## magnesium zinc scandium sulfide (MgZnSc4S8) (F-43m)
PBE0 results
remark: doubtful: it includes the strain energy of another functional's geometry
energy of mixing ΔE_mix (reference states: MgSc2S4 and ZnSc2S4, both in space group Fd-3m): 1.296 meV/atom